DFT results

Cu3Sn [P63/mmc], +2.25% shear strain between [1-100] and [11-20] | DFT (r2SCAN) | softest optical mode frequency at q = 0 (negative if unstable) 85.48 cm⁻¹
Na6S2Se [I4/mmm] | DFT-PBEsol | electron effective mass 0.26 mₑ